DFT results

Crystal & Space group & System & Method & net magnetic moment μ [μB/atom] & experiment \\
\hline
CsUAgSe3 & Cmcm & - & r²SCAN+SOC & 0.32 & - \\
trigonal titanium iron aluminum oxide Ti4FeAl2O & P-3m1 & - & DFT-PBEsol & 0.01 & - \\
orthorhombic iron monoboride & Cmcm & +0.5% uniaxial strain parallel to [010] & DFT-PBEsol & 0.57 & unstrained FeB (FeB type, Pnma): saturation moment per atom 0.56 μB (bulk magnetic measurements) \\
rhombohedral barium platinum nickel oxide Ba2PtNiO6 & R-3m & in the Sr2PtNiO6 lattice & DFT-PBEsol & 0.24 & - \\
tetragonal Mg2GdCu intermetallic & I4/mmm & - & PBEsol+SOC & 0.00 & - \\
trigonal Nb2Co intermetallic & P-3m1 & -3% (0001) biaxial strain & DFT-PBEsol & 0.30 & - \\
rhombohedral copper silver iridium bromide CuAgIrBr6 & R3 & -2.4% (0001) biaxial strain & r²SCAN+D3(BJ) & 0.11 & - \\
C4H10Br2CuN10 & P-1 & at 8 GPa & rVV10 & 0.04 & - \\